Calculated properties

When Hf<sub>0.5</sub>Zr<sub>0.5</sub>O<sub>2</sub> in the tetragonal P42/nmc structure with La replacing 6.25% of the cations, charge-balanced by vacancies on 1.56% of the O sites (coherent with the (111) plane of the polar phase at 0% biaxial strain, in its own most stable orientation, one SQS supercell (Hf<sub>15</sub>Zr<sub>15</sub>La<sub>2</sub>O<sub>63</sub>)) is calculated with r²SCAN (remark: the same calculation in r2SCAN+rVV10 missed its lab check; the tetragonal cell is distorted, and is tetragonal only on average), the energy relative to the polar Pca21 film is 18.9 meV per formula unit.
We ran DFT-LDA on vacancy-compensated Al-doped Pca2₁ Hf<sub>0.5</sub>Zr<sub>0.5</sub>O<sub>2</sub>, Al on 6.25% of cation sites and vacancies on 1.56% of O sites (coherent with the (001) plane of the polar phase at -2% biaxial strain, in its own most stable orientation, one SQS supercell (Hf<sub>15</sub>Zr<sub>15</sub>Al<sub>2</sub>O<sub>63</sub>)) (remark: not checked against measurements) and found that its energy relative to the polar Pca21 film is -21.5 meV per formula unit.
We ran r²SCAN+rVV10 on Ca-substituted m-phase HfO<sub>2</sub> (P21/c) with a Ca cation fraction of 3.12% and a compensating O-vacancy fraction of 1.56% (coherent with the (111) plane of the polar phase at -1% biaxial strain, in its own most stable orientation, one SQS supercell (Hf<sub>31</sub>CaO<sub>63</sub>)) (remark: not checked against measurements; the monoclinic phase is strongly distorted) and found that its energy relative to the polar Pca21 film is 35.7 meV per formula unit.
When tetragonal (P42/nmc) HfO2 with uncompensated vacancies on 3.12% of the O sites (clamped to the polar phase's (001) plane at 0% biaxial strain, in its own lowest orientation, Hf32O62 cell) is calculated with GGA-PBEsol (remark: the same calculation in r2SCAN+rVV10 missed its lab check; the tetragonal cell has distorted in this method), the energy relative to the polar Pca21 film is 62.2 meV per formula unit.
When HfO<sub>2</sub> in the antipolar orthorhombic phase, space group Pbca (No. 61) (epitaxial constraint: polar phase (001), biaxial strain 0%, orientation chosen by lowest energy for this phase) is calculated with r²SCAN+rVV10 (remark: not checked against measurements), the energy relative to the polar Pca21 film is -18.6 meV per formula unit.
When Hf<sub>0.5</sub>Zr<sub>0.5</sub>O<sub>2</sub> in the tetragonal P42/nmc structure with Ca replacing 3.12% of the cations, charge-balanced by vacancies on 1.56% of the O sites (coherent with the (111) plane of the polar phase at +1% biaxial strain, in its own most stable orientation, one SQS supercell (Zr<sub>16</sub>Hf<sub>15</sub>CaO<sub>63</sub>)) is calculated with r²SCAN (remark: the same calculation in r2SCAN+rVV10 missed its lab check), the energy relative to the polar Pca21 film is 32.3 meV per formula unit.
When Ga-substituted m-phase Hf<sub>0.5</sub>Zr<sub>0.5</sub>O<sub>2</sub> (P21/c) with a Ga cation fraction of 6.25% and a compensating O-vacancy fraction of 1.56% (coherent with the (001) plane of the polar phase at +1% biaxial strain, in its own most stable orientation, one SQS supercell (Hf<sub>15</sub>Zr<sub>15</sub>Ga<sub>2</sub>O<sub>63</sub>)) is calculated with HSE06 on r²SCAN+rVV10 geometries (remark: not checked against measurements), the energy relative to the polar Pca21 film is -59.6 meV per formula unit.
When ZrO<sub>2</sub> in the tetragonal P42/nmc structure with Y replacing 6.25% of the cations, charge-balanced by vacancies on 1.56% of the O sites (coherent with the (001) plane of the polar phase at +2% biaxial strain, in its own most stable orientation, one SQS supercell (Zr<sub>30</sub>Y<sub>2</sub>O<sub>63</sub>)) is calculated with DFT-LDA (remark: the same calculation in r2SCAN+rVV10 missed its lab check; the tetragonal cell is distorted, and is tetragonal only on average), the energy relative to the polar Pca21 film is 12.6 meV per formula unit.
We ran HSE06 on r²SCAN+rVV10 geometries on Gd:ZrO<sub>2</sub> in the antipolar Pbca phase, 6.25 cation% Gd, with compensating V_O on 1.56% of O sites (coherent with the (001) plane of the polar phase at 0% biaxial strain, in its own most stable orientation, one SQS supercell (Zr<sub>30</sub>Gd<sub>2</sub>O<sub>63</sub>)) (remark: not checked against measurements) and found that its energy relative to the polar Pca21 film is 1.2 meV per formula unit.
We ran DFT-LDA on vacancy-compensated Mg-doped Pca2₁ Hf<sub>0.5</sub>Zr<sub>0.5</sub>O<sub>2</sub>, Mg on 3.12% of cation sites and vacancies on 1.56% of O sites (coherent with the (111) plane of the polar phase at +2% biaxial strain, in its own most stable orientation, one SQS supercell (Zr<sub>16</sub>Hf<sub>15</sub>MgO<sub>63</sub>)) (remark: not checked against measurements) and found that its energy relative to the polar Pca21 film is 0.0 meV per formula unit.
We ran r²SCAN+rVV10 on antipolar orthorhombic (Pbca) HfO2 with Sr on 3.12% of the cation sites and compensating vacancies on 1.56% of the O sites (clamped to the polar phase's (001) plane at +3% biaxial strain, in its own lowest orientation, one quasi-random Hf31SrO63 cell) (remark: not checked against measurements) and found that its energy relative to the polar Pca21 film is -40.4 meV per formula unit.
When vacancy-compensated Mg-doped Pca2₁ ZrO<sub>2</sub>, Mg on 3.12% of cation sites and vacancies on 1.56% of O sites (coherent with the (111) plane of the polar phase at 0% biaxial strain, in its own most stable orientation, one SQS supercell (Zr<sub>31</sub>MgO<sub>63</sub>)) is calculated with r²SCAN+rVV10 (remark: not checked against measurements), the energy relative to the polar Pca21 film is 0.0 meV per formula unit.